Calculated properties

| crystal | system | theory | remark | ionization energy of occupied level 20, counted from the highest, degenerate levels grouped [eV] | ionization energy of occupied level 21, counted from the highest, degenerate levels grouped [eV] |
|---|---|---|---|---|---|
| gaseous AlCl3(py) | name: trichloro(pyridine)aluminium | G0W0@ωB97X-D3(BJ)//ωB97X-D3(BJ) | not checked against measurements | 26.7 | 30.9 |